Formula; Symmetry; Method; Result
Fe2Y2B2C; C2/m; r2SCAN meta-GGA; enthalpy of formation -0.39 eV per atom
HfNiCu; I4mm; r2SCAN meta-GGA; enthalpy of formation -0.33 eV per atom
wurtzite-derived magnesium germanium nitride; -; r2SCAN+SOC; "spin-orbit-induced spin splitting in the valence band 1 meV; spin-orbit-induced spin splitting in the conduction band 0.00 meV"
MnZnCdTe3; Imm2; r2SCAN+rVV10; "effective mass of holes in the b direction 0.74 m₀; hole mass parallel to the c-axis 0.88 m₀; hole effective mass along a 1.1 m₀"
Na2K3CsAs2; P3m1; r2SCAN+rVV10; electron band mass 0.17 m₀
HfCrBiO6; P42nm; r2SCAN+U; "Hf 5d orbital occupancy per atom 1.6; centroid of the occupied Hf 5d PDOS (E_VBM = 0) -3.87 eV; O 2p orbital occupancy per atom 5.0; centroid of the occupied O 2p PDOS (E_VBM = 0) -2.98 eV"
GaInY3; Fmm2; r2SCAN meta-GGA; atomic volume 26.9 Å³/atom
GaZnRh2Sc4; R-3m; r2SCAN meta-GGA; avg. Im ε_inter for λ from 800 to 2500 nm 29